DFT results

An O atom (bonded to 1 In and 2 Ga; 3.88 Å from the defect) at an O vacancy holding one H (charge +1; as H on metal; the missing O was bonded to 2 In and 1 Zn; nearest metals In at 1.7 Å, In at 2.4 Å, Ga at 3.1 Å, Zn at 3.3 Å and In at 3.6 Å) in low-density a-InGaZnO4 model with ρ = 4.75 g·cm⁻³ was studied in r²SCAN (remark: such values missed their lab check; a learned potential made the glass), where its electric quadrupole coupling constant C_Q of the O-17 nucleus equals 5.33 MHz and its electric-field-gradient (EFG) asymmetry η equals 0.53. Within r²SCAN, an O atom (bonded to 1 Ga and 2 Zn; 2.81 Å from the defect) at interstitial H (charge -1; as H on metal; nearest metals Zn at 1.7 Å, Zn at 1.7 Å, Zn at 2.6 Å, Ga at 2.6 Å and Zn at 3.4 Å) in amorphous GaZnO_x (Ga/Zn = 1/2) (remark: such values missed their lab check; a learned potential made the glass; usually not the lowest form at this charge; the sign means little, as η is near 1) is found to have an electric quadrupole coupling constant C_Q of the O-17 nucleus of -3.35 MHz and an electric-field-gradient (EFG) asymmetry η of 0.96. Within HSE06 on r²SCAN geometries, an O atom (bonded to 3 Ga; 2.65 Å from the defect) at an O vacancy holding one H (charge -1; as H on metal; the missing O was bonded to 3 Ga; nearest metals Ga at 1.9 Å, Ga at 1.9 Å, Ga at 2.3 Å, Zn at 3.2 Å and Ga at 3.3 Å) in amorphous GaZnO_x (Ga/Zn = 2/1) (remark: such values missed their lab check; a learned potential made the glass; metals trap two of the electrons, and in HSE06 such forms are almost never as stable as charge +1) is found to have an electric quadrupole coupling constant C_Q of the O-17 nucleus of 6.21 MHz. Within HSE06 on r²SCAN geometries, an O atom (bonded to 2 In and 1 Ga; 2.78 Å from the defect) at an O vacancy (charge 0; the missing O was bonded to 4 In; nearest metals In at 1.9 Å, In at 2.1 Å, In at 2.2 Å, Ga at 3.3 Å and In at 3.6 Å) in amorphous InGaO_x (In/Ga = 1/2) (remark: such values missed their lab check; a learned potential made the glass) is found to have an electric quadrupole coupling constant C_Q of the O-17 nucleus of 5.85 MHz. Within r²SCAN, an O atom (bonded to 3 In and 1 Zn at 1.96 to 2.30 Å) in amorphous oxide with a metal composition of In:Ga:Zn = 1:1:2 (quenched sample no. 5, free of defects) (remark: such values missed their lab check; a learned potential made the glass) is found to have an electric quadrupole coupling constant C_Q of the O-17 nucleus of -1.94 MHz and an electric-field-gradient (EFG) asymmetry η of 0.70. An O atom (bonded to 4 In at 2.22 to 2.38 Å) in glassy In2O3 (quenched sample no. 1, free of defects) was studied in LAK on r²SCAN geometries (remark: such values missed their lab check; a learned potential made the glass), where its electric quadrupole coupling constant C_Q of the O-17 nucleus equals -2.15 MHz. An O atom (bonded to 2 In, 1 Ga and 1 Zn at 1.87 to 2.26 Å) in amorphous In-Ga-Zn oxide (In:Ga:Zn = 2:1:1) (defect-free, quenched sample 3) was studied in r²SCAN with semicore states (remark: such values missed their lab check; a learned potential made the glass), where its electric quadrupole coupling constant C_Q of the O-17 nucleus equals 2.28 MHz. An O atom (bonded to 2 Ga and 1 Zn at 1.82 to 2.01 Å) in amorphous In-Ga-Zn oxide (In:Ga:Zn = 5:1:3) (defect-free, quenched sample 3) was studied in r²SCAN (remark: such values missed their lab check; a learned potential made the glass), where its electric quadrupole coupling constant C_Q of the O-17 nucleus equals 4.42 MHz and its electric-field-gradient (EFG) asymmetry η equals 0.45. An O atom (bonded to 3 In and 1 Zn at 2.00 to 2.29 Å) in amorphous oxide with a metal composition of In:Ga:Zn = 4:2:3 (quenched sample no. 1, free of defects) was studied in LAK on r²SCAN geometries (remark: such values missed their lab check; a learned potential made the glass), where its electric quadrupole coupling constant C_Q of the O-17 nucleus equals -1.94 MHz. Within r²SCAN, an O atom (bonded to 3 Ga; 3.21 Å from the defect) at interstitial H (charge -1; as H on metal; nearest metals Ga at 1.6 Å, Ga at 2.2 Å, Ga at 3.2 Å, Ga at 3.3 Å and In at 3.4 Å) in amorphous oxide with a metal composition of In:Ga:Zn = 1:4:1 (remark: such values missed their lab check; a learned potential made the glass; usually not the lowest form at this charge; includes a lasting rearrangement of the glass) is found to have an electric quadrupole coupling constant C_Q of the O-17 nucleus of 5.42 MHz and an electric-field-gradient (EFG) asymmetry η of 0.29. An O atom (bonded to 1 Ga and 2 Zn; 3.19 Å from the defect) at interstitial H (charge +1; as a hydroxyl; nearest metals Zn at 2.4 Å, Zn at 2.4 Å, Zn at 2.5 Å, Ga at 2.6 Å and Ga at 2.7 Å) in amorphous GaZnO_x (Ga/Zn = 1/1) was studied in LAK on r²SCAN geometries (remark: such values missed their lab check; a learned potential made the glass; includes a lasting rearrangement of the glass), where its electric quadrupole coupling constant C_Q of the O-17 nucleus equals 5.32 MHz. Within LAK on r²SCAN geometries, an O atom (bonded to 1 In and 3 Zn; 3.56 Å from the defect) at interstitial H (charge -1; as a hydroxyl; nearest metals Zn at 2.2 Å, Zn at 2.4 Å, Zn at 2.4 Å, Ga at 2.6 Å and In at 2.9 Å) in amorphous oxide with a metal composition of In:Ga:Zn = 1:1:4 (remark: such values missed their lab check; a learned potential made the glass; it may ionize in a larger cell; metals trap two of the electrons, and in HSE06 such forms are almost never as stable as charge +1) is found to have an electric quadrupole coupling constant C_Q of the O-17 nucleus of -2.33 MHz.